Simulation summary

Compound & Space group & Method & Calculated direct band gap [eV] \\
\hline
orthorhombic MgSn2O5 & Cmcm, No. 63 & HSE & 3.764 \\